polar o-phase (Pca21) HfO2 (001) film with 6 layers of metal ions and vacuum on both sides, polar axis c, each 1 by 2 cell of 52 Å² takes up 2 OH⁻ on the positive face and as many H⁺ on the negative, and has 1 O vacancy plus mid-film doping with 1 Ba for Hf; r2SCAN+rVV10 (remark: not checked against measurements; the doped film is only metastable; includes a lasting rearrangement of the host); solution energy (taking up rock-salt BaO and giving off monoclinic HfO2): 0.643 eV per Ba